DFT results

When a substitutional F impurity in Si (silicon) (charge state +1, off-center F, free-carrier scattering neglected, defect concentration 1×10²⁰ cm⁻³) is calculated with HSE06 (partly with r2SCAN force constants) + T-matrix and Boltzmann transport (remark: the same calculation in r2SCAN missed its lab check on dopants that give free carriers; from a small supercell, whose images affect the defect strongly; rough, as an atom is too loosely held to be harmonic; rough, as it relaxed to another structure than r2SCAN's; that move may be an artifact of one k-point; rough, as its distortion may be an artifact of one k-point), the lattice thermal conductivity κL at 200 K is 35.8 W/(m K), the lattice thermal conductivity κL at 400 K is 27.5 W/(m K) and the lattice thermal conductivity κL at 600 K is 22.4 W/(m K).
When Sn incorporated on the Mg sublattice in MgO (magnesia) (charge state 0, 1×10²⁰ defects per cm³) is calculated with r2SCAN + T-matrix and Boltzmann transport (remark: this method missed its lab check), the lattice thermal conductivity κL at 200 K is 49.6 W/(m K), the lattice thermal conductivity κL at 400 K is 28.3 W/(m K) and the lattice thermal conductivity κL at 600 K is 19.3 W/(m K).
When Na on B's site in BN (F-43m) (charge +1, 3 unpaired electrons, no free-carrier scattering, 1e20 defects/cm³) is calculated with PBEsol (partly with r2SCAN force constants) + T-matrix and Boltzmann transport (remark: the same calculation in r2SCAN missed its lab check on dopants that give free carriers; the defect's scattering is probably a little low; leaves out scattering by the defect's spin or reorientation; from a small supercell, whose images affect the defect strongly), the lattice thermal conductivity κL at 200 K is 484 W/(m K), the lattice thermal conductivity κL at 400 K is 296 W/(m K) and the lattice thermal conductivity κL at 600 K is 250 W/(m K).
When Mg incorporated on the Zn sublattice in ZnO (zinc(II) oxide) (defect charge q = 0, n_def = 1 × 10^20 cm^-3, orientation-averaged) is calculated with HSE06 (partly with r2SCAN force constants) + T-matrix and Boltzmann transport (remark: the same calculation in r2SCAN missed its lab check), the lattice thermal conductivity κL at 200 K is 81.4 W/(m K), the lattice thermal conductivity κL at 400 K is 34.4 W/(m K) and the lattice thermal conductivity κL at 600 K is 20.9 W/(m K).